{"compound": "ZrTiCo₂Ni₁₂", "space_group": "I4/mmm", "method": "PBEsol", "energy of mixing from TiCoNi6 and ZrCoNi6 in the P4/mmm structure [meV/atom]": 3.277, "shear modulus (Hill average) [GPa]": 90.71, "Young's modulus (Hill average) [GPa]": 238.1, "highest zone-centre vibration of the computed cell [cm⁻¹]": 278.4, "Poisson's ratio (Hill average)": 0.312, "longitudinal speed of sound in a polycrystal [km/s]": 6.114}
{"compound": "Sc7InN8", "space_group": "P4/mmm", "method": "LDA", "remark": "doubtful: it includes the strain energy of another functional's geometry", "energy of formation [eV per atom]": -2.01}
{"compound": "Be₃N₂(101̄0) slab", "space_group": "P6₃/mmc", "system": "film thickness 9.8 Å", "method": "BLYP", "electron affinity [eV]": 1.94}
{"compound": "Al₁₀AsP₇Sb₂", "space_group": "Pm", "method": "PBEsol", "density of states within about 0.4 eV of the Fermi level [states/eV per atom]": 0.276, "energy of mixing from Al5As4Sb and Al5P4Sb in the R-3m structure [meV/atom]": 3.257}
{"compound": "NbRhSb(1 1 0) slab", "space_group": "F4̄3m", "system": "film thickness 10.9 Å", "method": "r²SCAN", "remark": "doubtful", "density of states within about 0.2 eV of the Fermi level [states/eV per atom]": 0.528, "largest spin moment on one atom [μB]": 0.452}
{"compound": "Hf₃Rh₂PdAl₃", "space_group": "P6̄2m", "method": "PET-OMat-S (machine-learned potential)", "energy of formation [eV per atom]": -0.82}
{"compound": "zinc-blende CdTe", "space_group": "F4̄3m", "system": "Zr atom occupying a Cd lattice site (ZrCd), on 1 of 16 sublattice sites", "method": "r2SCAN+rVV10", "remark": "doubtful: the moment doesn't fit the electron count, so bands are partly filled on this k-mesh", "net spin moment of the cell [μB]": 1.75, "largest spin moment on one atom [μB]": 1.074}
{"compound": "Ta₂IrGa₃", "space_group": "P6₃/mmc", "system": "neutral Ga vacancy (VGa), 36-atom simulation cell, with respect to the elemental phases", "method": "r²SCAN", "defect formation energy [eV]": 1.43}
{"compound": "In₇GaAs₅Sb₃", "space_group": "R3m", "system": "neutral As antisite on the In site (AsIn) (site 5 of 7), 48-atom supercell", "method": "HSE12", "calculated gap between filled and empty levels [eV]": 0.000}
{"compound": "La₃NOS₂", "space_group": "C2/m", "method": "vdW-DF", "mean electron mass [electron masses]": 1.08}
{"compound": "ordered Hf₀.₅Zr₀.₅C", "space_group": "P3m1", "method": "r²SCAN", "density of states within about 0.4 eV of the Fermi level [states/eV per atom]": 0.131}
{"compound": "Sn₂InSbTe₅", "space_group": "P2₁", "system": "two-dimensional structure, layer count 2", "method": "r2SCAN+rVV10", "mean distance to the nearest neighbour [Å]": 2.845, "height between the outermost atoms [Å]": 23.35, "mean spacing of the layers [Å]": 9.798}
{"compound": "Al2Te2ClI", "space_group": "Cm", "method": "r2SCAN+D3(BJ)", "lattice constant a [Å]": 15.80, "lattice constant b [Å]": 4.085, "lattice constant c [Å]": 6.466}
{"compound": "Mg₃RhPt₂", "space_group": "P3̄m1", "system": "Zn atom occupying a Mg lattice site (ZnMg) (next to 4 Pt and 4 Rh), on 1 of 24 sublattice sites", "method": "r²SCAN", "density of states within about 0.4 eV of the Fermi level [states/eV per atom]": 0.230}
{"compound": "Au9Sn", "space_group": "C2/m", "system": "(100) surface, 14.0 Å film", "method": "PBEsol", "surface energy [J/m²]": 1.11}
{"compound": "Ti₂AlN MAX phase", "method": "v2-sregTM", "density of states within about 0.4 eV of the Fermi level [states/eV per atom]": 0.439}
{"compound": "Ba₂PN₃(1 1 0) slab", "space_group": "Cmcm", "system": "film thickness 16.4 Å", "method": "PBEsol", "electron affinity [eV]": 1.58}
{"compound": "CdGa₂GeO₆(0 0 1) slab", "space_group": "C2/c", "system": "film thickness 10.5 Å", "method": "PBEsol", "electron affinity [eV]": 5.46}
{"compound": "Ir2CuAl4", "space_group": "R-3m", "method": "r²SCAN", "lattice constant a [Å]": 4.212, "lattice constant c [Å]": 19.96}
{"compound": "NaSrCuF₆", "space_group": "P312", "system": "neutral interstitial Sr (Srᵢ), 27-atom supercell", "method": "HSE06", "calculated gap between filled and empty levels [eV]": 2.820, "net spin moment of the cell [μB]": 4, "largest spin moment on one atom [μB]": 1.221}
{"compound": "Ir6Zn5Ge", "space_group": "Cmmm", "system": "neutral Ge-on-Zn antisite (site 3 of 3), 36-atom cell", "method": "MS-PBEl", "density of states within about 0.4 eV of the Fermi level [states/eV per atom]": 0.365}
{"compound": "CoPt₂Ni₄(112̄0) slab", "space_group": "R3m", "system": "film thickness 5.2 Å", "method": "PBEsol", "density of states within about 0.2 eV of the Fermi level [states/eV per atom]": 1.650, "spin polarisation near the Fermi level [%]": -74.25, "largest spin moment on one atom [μB]": 2.003}
{"compound": "KGdS₂(112̄0) slab", "space_group": "R3̄m", "system": "film thickness 8.1 Å", "method": "HSE06", "remark": "doubtful: it includes the strain energy of another functional's geometry", "surface energy [J/m²]": 0.69}
{"compound": "Ta₁₂Ag₂Ir₁₃", "space_group": "Fmm2", "system": "middle dopant pair", "method": "PBEsol", "remark": "doubtful: the cells may differ in a second way, such as a distortion that only some of them made, so their differences needn't come from the stated change", "interaction energy of the pair (negative for attraction) [eV]": -0.034}